ZrHf₂SiC₄ (space group R3m), with the lattice vectors of ZrNb₂SiC₄ by HSE06 hybrid DFT → calculated E_g 0.00 eV